{"formula": "Sr2LaTaO6", "sg": "R-3", "xc": "r²SCAN", "remark": "doubtful: it includes the strain energy of another functional's geometry", "formation energy from the elements [eV per atom]": -3.34}
{"formula": "FeNiF4", "sg": "Cmmm", "xc": "GGA-PBE", "cell parameter a [Å]": 6.667, "lattice constant b [Å]": 6.743, "length of lattice vector c [Å]": 3.207, "mass per unit volume [g/cm^3]": 4.389, "mean nearest-neighbor separation [Å]": 2.010}
{"formula": "LiInPI", "sg": "R3m", "case": "at a pressure of 1 GPa", "xc": "PET-OMat-S (machine-learned potential)", "V/N [Å³ per atom]": 25.2}
{"formula": "zincblende cuprous chloride", "sg": "F-43m", "xc": "GW (G0W0@PBEsol)", "computed minimum direct band gap [eV]": 1.680, "observed": "band gap = 3.4 eV (sphalerite, 4.2 K, direct)"}
{"formula": "AlCu", "sg": "Pmmn", "case": "(010) biaxial strain, ε = +1.2%", "xc": "r²SCAN", "remark": "without LO-TO splitting", "highest optical phonon frequency at Γ [cm-1]": 347}
{"formula": "Bi2S3 (bismuth(III) sulfide)", "sg": "R-3m", "case": "at the lattice parameters of Bi2Se3", "xc": "GW (G0W0@PBEsol)", "computed minimum direct band gap [eV]": 1.170, "observed": "Bi2S3 (Pnma): smallest direct gap = 1.7 eV (electrodeposited film)"}
{"formula": "HfTiNbN3", "sg": "I4mm", "xc": "rev-vdW-DF2", "electronic density of states near the Fermi level (within about 0.2 eV) [states/eV per atom]": 0.357}
{"formula": "spinel V2AlO4", "sg": "Fd-3m", "xc": "LDA", "formation energy from the elements [eV per atom]": -2.71}
{"formula": "YbAl2Sb2", "sg": "P-3m1", "xc": "GGA-PBEsol", "compression modulus [GPa]": 53}
{"formula": "ZrMoWTiO8", "sg": "Pm", "xc": "GGA-PBEsol", "electronic density of states near the Fermi level (within about 0.4 eV) [states/eV per atom]": 0.496, "spin polarization near E_F [%]": 14.50}
{"formula": "Mn2AlAs3", "sg": "P-6m2", "xc": "PET-OMat-S (machine-learned potential)", "formation energy from the elements [eV per atom]": -0.14}
{"formula": "14H-SiC", "sg": "P3m1", "case": "+1.6% uniaxial strain along [1-100]", "xc": "GFN1-xTB (tight binding)", "effective mass of electrons [m_0]": 0.62, "observed": "unstrained SiC (alpha, wurtzite, P63mc): electron mass = 0.6 m_e (300 K)"}
{"formula": "Ga3P2As", "sg": "I-4m2", "xc": "HSEsol", "computed band gap [eV]": 2.05}
{"formula": "CuNiSeTe", "sg": "Pmm2", "case": "at the lattice parameters of CuFeSeTe", "xc": "rev-vdW-DF2", "mean nearest-neighbor separation [Å]": 2.452, "⟨d⟩ from the Ni site to its 8 NNs [Å]": 2.621}
{"formula": "In2AlBi3", "sg": "P3m1", "xc": "LDA", "V/N [Å³ per atom]": 34.9}
{"formula": "Hg2SeTe", "sg": "R-3m", "case": "at a pressure of 1 GPa", "xc": "GGA-PBE", "electronic density of states near the Fermi level (within about 0.2 eV) [states/eV per atom]": 0.588, "average Fermi velocity [10⁵ m/s]": 6.257}